When Ge substituting for As (next to 4 Ga) in In3Ga5As8 (Fmm2) (1 in 16) is calculated with SOGGA (remark: doubtful: it includes the strain energy of another functional's geometry), the energy of substitution is 1.01 eV.
We ran PET-OMAD-S (machine-learned potential) on W substituting for Sc in Sc4IrZn3 (P4/mmm) (1 in 16) and found that its energy of substitution is 2.42 eV.